Computed values

At the PET-MAD-S 1.6 (machine-learned potential) level, the tungsten molybdenum oxide W3MoO12 (Amm2, No. 38) (under uniaxial strain of +1.2% in the [010] direction) shows an energy relative to the unstrained cell of 1.282 meV/atom and a uniaxial stress, positive in tension of 2.452 GPa.

According to PET-OMat-S (machine-learned potential), the strontium zirconium nickel phosphide SrZrNi4P4 (C2/m, No. 12) (-1% equibiaxial strain in (100)) has an energy relative to the unstrained cell of 1.933 meV/atom and a mean in-plane stress, positive in tension of -2.203 GPa.

According to PET-OMat-S (machine-learned potential), Cu3Ge (tricopper germanide) (P-6m2, No. 187) (+0.75% equibiaxial strain in (0001)) has an energy relative to the unstrained cell of 0.867 meV/atom and a mean in-plane stress, positive in tension of 1.390 GPa.

According to PET-OMAD-S (machine-learned potential), Si7Ge3Sn4 (R3m, No. 160) ((10-10)-plane biaxial strain: +3%, cell clamped out of plane) has an energy relative to the unstrained cell of 19.23 meV/atom and a mean in-plane stress, positive in tension of 3.996 GPa.

According to DFT (PBE), GeO2 (germanium oxide) (I-4m2, No. 119) (-1% equibiaxial strain in (100)) has an energy relative to the unstrained cell of 0.637 meV/atom and a mean in-plane stress, positive in tension of -0.438 GPa.

At the MACE-MPA-0 (machine-learned potential) level, TaNbAsP (Imm2, No. 44) (-0.75% equibiaxial strain in (001)) shows an energy relative to the unstrained cell of 2.234 meV/atom and a mean in-plane stress, positive in tension of -2.931 GPa.

According to non-SCC DFTB (tight binding), beta-quartz silicon dioxide (-2.4% equibiaxial strain in (11-20)) has an energy relative to the unstrained cell of 10.02 meV/atom and a mean in-plane stress, positive in tension of -5.104 GPa.

According to EDIP (force field), 14H-carborundum (P3m1, No. 156) (-0.75% equibiaxial strain in (10-10)) has an energy relative to the unstrained cell of 1.804 meV/atom and a mean in-plane stress, positive in tension of -3.749 GPa.

At the PET-OMAD-S (machine-learned potential) level, CdZn7S6Te2 (P3m1, No. 156) (+1.5% equibiaxial strain in (11-20)) shows an energy relative to the unstrained cell of 3.464 meV/atom and a mean in-plane stress, positive in tension of 1.673 GPa.

At the MACE-MPA-0 (machine-learned potential) level, VTaCSi (R3m) (+2.4% biaxial strain in the (0001) plane, other dimensions held) shows an energy relative to the unstrained cell of 18.29 meV/atom and a mean in-plane stress, positive in tension of 9.053 GPa.

At the Stillinger-Weber (force field) level, HgTe (mercuric telluride) (F-43m, No. 216) (under uniaxial strain of -0.8% in the [110] direction) shows an energy relative to the unstrained cell of 0.276 meV/atom and a uniaxial stress, positive in tension of -0.324 GPa.

According to EAM (force field), Ti4AgCu3 intermetallic (Amm2, No. 38) ((001)-plane biaxial strain: +2%, cell clamped out of plane) (remark: doubtful: it relaxed to a cell whose proportions differ from the given one's by over 8%) has an energy relative to the unstrained cell of 7.095 meV/atom and a mean in-plane stress, positive in tension of 3.590 GPa.